First-principles data

formula; space group; functional; result
CuCs2P; Cmcm; r2SCAN+rVV10; "dNN(Cu–P) 2.22 angstrom; dNN(Cs–Cu) 3.53 angstrom"
Al2Pd6P; P-62m; r²SCAN; "dNN(Pd–P) 2.39 angstrom; dNN(Pd–Al) 2.54 angstrom"
MgAgGa3; P21/m; r²SCAN; "Ga–Ga nearest-neighbor distance 2.60 angstrom; dNN(Ag–Ga) 2.65 angstrom; dNN(Mg–Ga) 2.86 angstrom"
ReRb2I4Br2; C2/m; r2SCAN+rVV10; "dNN(Re–Br) 2.52 angstrom; dNN(Re–I) 2.74 angstrom; dNN(Rb–Br) 3.56 angstrom"
Ag3MnI6O18; P-1; r²SCAN; "dNN(I–O) 1.80 angstrom; dNN(Mn–O) 1.92 angstrom; dNN(Ag–O) 2.39 angstrom"
PuTlCl4; C2/c; r2SCAN+rVV10; "dNN(Pu–Cl) 2.65 angstrom; dNN(Tl–Cl) 3.08 angstrom"
GaPd6Mg; Cmmm; r²SCAN; "dNN(Pd–Ga) 2.53 angstrom; dNN(Mg–Pd) 2.70 angstrom"
SnCr2Rb2Se6; C2/m; r2SCAN+rVV10; "dNN(Cr–Se) 2.55 angstrom; dNN(Sn–Se) 2.70 angstrom; dNN(Rb–Se) 3.37 angstrom"